Computed values

(100)-oriented Al2La3Sn2 surface (#71), 6.6 Å thin film by HSEsol -> density of states within about 0.2 eV of the Fermi level 0.734 states/eV per atom
CaPtAl (Pbcm), (010) surface, 7.5 Å film by DFT-PBEsol (remark: doubtful) -> density of states within about 0.2 eV of the Fermi level 0.456 states/eV per atom
(110)-oriented Ir4PdSc5 surface (#123), 8.9 Å thin film by BEEF-vdW (remark: doubtful) -> density of states within about 0.2 eV of the Fermi level 0.626 states/eV per atom
(110)-oriented Se5SrY4 surface (#12), 7.7 Å thin film by r2SCAN+SOC -> density of states within about 0.2 eV of the Fermi level 0.568 states/eV per atom
LaMg2Pt2 (#139) by r2SCAN+SOC -> density of states within about 0.2 eV of the Fermi level 0.432 states/eV per atom
Fe3PdPt2 (#123) by MS-PBEl -> density of states within about 0.2 eV of the Fermi level 0.595 states/eV per atom, spin polarisation near the Fermi level -46.63 %, largest spin moment on one atom 3.100 μB
HfIn2 (I41/amd), (001) surface, 20.1 Å film by DFT-PBEsol -> density of states within about 0.2 eV of the Fermi level 0.371 states/eV per atom
(110)-oriented Au2V3 surface (#139), 4.3 Å thin film by DFT-PBEsol -> density of states within about 0.2 eV of the Fermi level 0.931 states/eV per atom
La2Cu2Ga (P4/mbm), (101) surface, 5.2 Å film by DFT-r2SCAN (remark: doubtful) -> density of states within about 0.2 eV of the Fermi level 0.754 states/eV per atom
Ag4Cu, film, in (001) orientation,, slab thickness ca. 9 Å, Miller indices {111} in the underlying cubic lattice, Zn substitution at the outermost Ag positions by DFT-HSE06 (remark: doubtful) -> density of states within about 0.2 eV of the Fermi level 0.291 states/eV per atom
Co2Ni4Pd3 (#12) by DFT-PBEsol -> density of states within about 0.2 eV of the Fermi level 1.112 states/eV per atom, spin polarisation near the Fermi level -72.47 %, largest spin moment on one atom 1.909 μB
(10-10)-oriented BiMg5 surface (#155), 9.6 Å thin film by TM -> density of states within about 0.2 eV of the Fermi level 0.507 states/eV per atom